DFT results

1. Ra₃Cm₂MoO₉ (P3̄m1, No. 164): r²SCAN energy above hull (E_hull) 0.0 meV atom⁻¹, cohesive energy per atom 5.86 eV atom⁻¹, ρ_calc 9.31 g/cm³, total magnetization 0.00 μB per formula unit, formation energy per atom including spin-orbit coupling -2.974 eV atom⁻¹
2. OsRb₂F₆ (P3̄m1, No. 164): r²SCAN energy above hull (E_hull) 0.0 meV atom⁻¹, cohesive energy per atom 4.18 eV atom⁻¹, ρ_calc 5.36 g/cm³, formation energy per atom including spin-orbit coupling -2.537 eV atom⁻¹